Calculated properties

1. bare Rh(111) surface, O atom (bonded to C and Si, and to Rh of the surface) of intact adsorbed SiMe3(OMe), coverage 1.01 per nm²: RPBE ΔSCF on r²SCAN+rVV10 geometries (remark: not checked against measurements) core-level O 1s binding-energy shift (relative to O bonded to C and Si in gaseous SiMe3(OMe), after adding the adsorbate-free surface's work function) -0.33 eV
2. fluorine loss from adsorbed SiF4 (SiF4* → SiF3* + F*) on the Ni/Si-terminated NiSi(010) slab with bulk axes b < a < c: rev-vdW-DF2 (remark: not checked against measurements) reaction energy (each species adsorbed separately) -0.76 eV
3. second transition state (TS2) in the mechanism by which HBr cleaves the Ga–N bond of Ga(OH)2(H2O)-NHGa(OH)2(H2O) (a cluster representing GaN) in water, 3 further explicit waters, etchant at 1 mol/L, its parts already together, a path on which the metal first binds the new group; at this point: Ga-N breaks: B3LYP-D4/C-PCM Ga-N distance (bond to the leaving group) 2.937 Å, magnitude of the imaginary frequency 96 cm-1
4. the reaction CO* → C* + O* on Ru(10-11): harmonic transition-state theory on RPBE//rev-vdW-DF2 log10 of the forward rate constant in s⁻¹ (200 °C) -5.6, log10 of the forward rate constant in s⁻¹ (300 °C) -2.5, log10 of the forward rate constant in s⁻¹ (400 °C) -0.3, log10 of the backward rate constant in s⁻¹ (300 °C, per site at unit coverages) -6.4, log10 of the reaction probability per collision from the gas (300 °C) -4.5
5. hydroxylated monoclinic ZrO2(-111), with 4.5 bridging OH per nm², inhibitor layer of butylphosphonic acid (bound by BuPO3H2 + OH* → PC4H10O3* + H2O), 1.33 nm² cell: optB88-vdW//r²SCAN+rVV10 (remark: r2SCAN+rVV10 missed its lab check on layers' densities and losses) reaction energy per added molecule (from 0 to 0.8 per nm²) -1.81 eV, reaction energy per added molecule (from 0.8 to 1.5 per nm²) -2.31 eV, reaction energy per added molecule (from 1.5 to 2.3 per nm²) -2.58 eV, reaction energy per added molecule (from 2.3 to 3 per nm²) -1.16 eV, reaction energy per added molecule (from 3 to 3.8 per nm²) -1.41 eV, reaction energy per added molecule (from 3.8 to 4.5 per nm²) -1.43 eV
6. Si, In–Si defect pair (In_Si–Si_i), charge 0, spin 1/2, about Cs symmetry, nucleus: Si with 5 Si at 2.33 to 2.56 Å, 2.56 Å from the atom with the most spin, mean of 2 alike: DD-PBE0 on HSE06 geometries (remark: probably depends on the cell's size) net spin on the atom (in its Voronoi cell) 0.026 electrons
7. aqueous reaction with reactants Si(OH)3(CH3) and S(O)2(OH)(OOH) and products Si(OH)3(OCH3) and H2SO4, undissociated molecules at 1 mol/L in pure water, no explicit solvent: PBE0-D3(BJ)/SMD//B3LYP-D4 (remark: checked against only a few measurements) Gibbs energy of reaction at 25 °C -342.1 kJ/mol
8. gas-phase electron–GeCl2I2 collision process yielding the GeClI2⁺ fragment ion, a neutral Cl atom and 2 free electrons: PBE0-D3(BJ)//ωB97X-D3(BJ) (remark: not checked against measurements) thermochemical threshold energy at 0 K 11.39 eV